Calculated properties

Σ99 (7 7 10)[1-10] symmetric tilt grain boundary in bcc Ta / r2SCAN meta-GGA (remark: may depend on the cell's size) / shortest Ta-Ta distance: 2.56 Å